Zr2TiAu (space group P4/mmm), (110) surface, 6.6 Å film; vdW-DF; WF 3.3 eV